Calculated properties

r2SCAN+rVV10 gives Al2SbAs (space group P-4m2) a lattice thermal conductivity in its best direction at 300 K by the Boltzmann equation in r2SCAN of 54.32 W/(m K).